Ca<sub>4</sub>SiGe<sub>3</sub> (Cm) | BEEF-vdW (remark: doubtful: it includes the strain energy of another functional's geometry) | ΔH<sub>f</sub>: -0.60 eV atom⁻¹
BaSrAg<sub>2</sub>Sb<sub>2</sub> (P-3m1) | DFT-r2SCAN | ΔH<sub>f</sub>: -0.91 eV atom⁻¹
Mn2Au3Al (P4mm) | PET-OMat-S (machine-learned potential) | ΔH<sub>f</sub>: -0.17 eV atom⁻¹
TaPt<sub>3</sub> (Fm-3m) | DFT-HSE06 | calculated E<sub>gap</sub>: 0.00 eV
urea phase IV (CH<sub>4</sub>N<sub>2</sub>O), at p = 0.5 GPa | r2SCAN+rVV10 (remark: doubtful) | conduction-band effective mass: 1.79 m_0
WAu<sub>4</sub> (I4/m) | RPA@r2SCAN | ΔH<sub>f</sub>: 0.42 eV atom⁻¹
C<sub>5</sub>H<sub>8</sub>Cl<sub>8</sub>V<sub>2</sub>O<sub>5</sub> (P2<sub>1</sub>/c) | DFT (LDA) (remark: doubtful: it includes the strain energy of another functional's geometry) | ΔH<sub>f</sub>: -0.96 eV atom⁻¹
PtCu3 (Pm-3m), +1.5% uniaxial strain along [110] | r2SCAN-L (remark: doubtful) | mean Fermi speed: 5.556 10⁵ m/s
CdTl<sub>4</sub>P<sub>4</sub>Se (R3m) | DFT-PBEsol | ΔH<sub>f</sub>: 0.07 eV atom⁻¹
C16H4Cl4N4 (P-1), +1% biaxial strain in the (010) plane | r2SCAN+D3(BJ) | unit-cell parameter a: 5.808 angstrom | unit-cell edge length b: 6.057 angstrom | c-axis length: 10.50 angstrom | volumetric mass density: 1.851 g/cc | mean nearest-neighbour distance: 1.318 angstrom | shortest H nearest-neighbour distance: 1.081 angstrom
Hf<sub>2</sub>Sn (P6<sub>3</sub>/mmc) | DFT-r2SCAN | ΔH<sub>f</sub>: -0.32 eV atom⁻¹
SnMg<sub>2</sub>F<sub>6</sub> (P-62m) | SevenNet-0 (machine-learned potential) | min. optical phonon freq. at Γ (imag. as negative): 84.46 1/cm
Sn<sub>3</sub>P<sub>4</sub> (P-43m), (111)-plane biaxial strain: +1.6% | DFT (LDA) | directional harmonic mean hole mass ⟨1/m<sub>h</sub>*⟩⁻¹: 0.381 m_0 | optical transition energy (median): 2.977 eV | energy relative to the unstrained structure: 3.996 meV/atom | mean biaxial stress (tension positive): 1.641 GPa
BaNdV2O5 (P4/mmm) | MS-B86bl (remark: doubtful: it includes the strain energy of another functional's geometry) | ΔH<sub>f</sub>: -2.52 eV atom⁻¹
C<sub>10</sub>H<sub>16</sub>N<sub>2</sub>O<sub>2</sub> (P-1) | r2SCAN+D3(BJ) | calculated minimum direct band gap: 3.385 eV
Hf4MgN2Se (P-6m2) | DFT-r2SCAN | volumetric mass density: 10.83 g/cc | mean nearest-neighbour distance: 2.420 angstrom | unit-cell parameter a: 3.299 angstrom | c-axis length: 13.75 angstrom | average of the 6 shortest interatomic distances from the Se site: 2.718 angstrom
Pb<sub>2</sub>LiCuS<sub>2</sub>F<sub>2</sub> (P-4m2) | DFT-r2SCAN | calculated minimum direct band gap: 1.403 eV
Fe<sub>2</sub>Co<sub>4</sub>AlGe (P4/nmm) | DFT-r2SCAN | mean density of states in a window of roughly ±0.4 eV centred on E<sub>F</sub>: 0.215 states/eV per atom | spin polarization near E<sub>F</sub>: 60.07 % | highest spin moment of any atom: 3.022 μB
NbTaAl (P63/mmc) | DFT-PBEsol (remark: without LO-TO splitting) | highest phonon wavenumber at q = 0 (without LO–TO splitting): 360 1/cm
BaYCuNiO<sub>5</sub> (P4mm) | vdW-DF | mean density of states in a window of roughly ±0.2 eV centred on E<sub>F</sub>: 0.415 states/eV per atom
Rh<sub>2</sub>CuNiAl<sub>2</sub> (Cmcm) | DFT-r2SCAN | mean density of states in a window of roughly ±0.4 eV centred on E<sub>F</sub>: 0.520 states/eV per atom | ΔE vs. Fmm2 order: -13.21 meV/atom
Cs<sub>2</sub>SnCl<sub>4</sub>I<sub>2</sub> (I4/mmm) | DFT-HSE06 | ΔH<sub>f</sub>: -1.43 eV atom⁻¹
VRu<sub>2</sub>Ga (P4/mmm) | PET-MAD-S 1.6 (machine-learned potential) | V/N: 13.5 Å^3/atom
Sr<sub>2</sub>CdPBi (Cmc2<sub>1</sub>), cell parameters taken from Ca<sub>2</sub>CdPBi | DFT-PBEsol | photon energy at which the absorption coefficient reaches 10 μm⁻¹: 1.673 eV | reflectivity at 589 nm: 43.93 % | refractive index at 589 nm: 4.548 | imaginary refractive index (589 nm): 1.291 | refractive index at 193 nm: 1.196 | imaginary refractive index (193 nm): 1.780